Calculated properties

Q: What does r²SCAN give for tetragonal La₂Rh₂Pd (100) in No. 127 (slab thickness = 11.0 Å)?
A: The average DOS within approximately ±0.2 eV of the Fermi level is 0.374 states/eV per atom.

Task: estimate the r²SCAN result for orthorhombic Ba₂LaRu₆Sb₆ in No. 69.
Answer: average distance from La to its 16 nearest neighbors 3.592 Å

Task: estimate the HSE result for In on the Ge site (InGe) in tetragonal Sc₄Ge₂O in No. 139 (1 in every 10 substituted).
Answer: substitution energy 1.01 eV

Task: estimate the optB88-vdW result for rhombohedral Co₃Cu₂ (101̄1) in No. 166 (slab thickness = 6.4 Å).
Answer: average DOS within approximately ±0.2 eV of the Fermi level 1.053 states/eV per atom, spin polarisation near the Fermi level -71.01 % and largest atomic spin magnetic moment 1.822 Bohr magnetons

Q: What does HSE give for neutral interstitial H (Hᵢ) in trigonal Ga₃NPAs in No. 156 (calculated in a cell of 48 atoms)?
A: The calculated electronic gap between occupied and empty levels is 0.000 eV.

Q: What does HSE give for the (10-10) surface of BaMg2FeH8 in P-3m1 (11.7 Å film)?
A: The calculated lowest direct band-gap energy E_dir is 3.677 eV.

Task: estimate the PET-OMat-S (machine-learned potential) result for a neutral Cu interstitial in CuGaCr4S8 in F-43m (28-atom cell, from the pure elements) (remark: not the ground state).
Answer: energy of formation 1.22 eV

Task: estimate the SCAN+rVV10 result for monoclinic FeCo₆NiPd in No. 8 (remark: doubtful: it includes the strain energy of another functional's geometry).
Answer: enthalpy of formation -0.02 eV atom⁻¹

Task: estimate the WC result for WFePt2 in P4/mmm.
Answer: average DOS within approximately ±0.2 eV of the Fermi level 0.591 states/eV per atom, ⟨v_F⟩ 4.531 10⁵ m/s, spin polarisation near the Fermi level -34.17 % and largest atomic spin magnetic moment 2.979 Bohr magnetons

Task: estimate the HISS+SOC result for tetragonal La₃Zn₂Al (110) in No. 123 (slab thickness = 5.2 Å) (remark: doubtful).
Answer: vacuum work function 2.80 eV

Q: What does r²SCAN give for trigonal YCu₂As₂ in No. 164?
A: The unit-cell parameter a is 4.051 Å, the c lattice constant is 6.539 Å, the crystal density is 6.538 g/cm³, the ⟨d_NN⟩ is 2.518 Å and the minimum interatomic distance is 2.422 Å.

Q: What does DFT-LDA give for tetragonal BaMg₂AuAg (100) in No. 107 (slab thickness = 8.9 Å)?
A: The vacuum work function is 2.72 eV.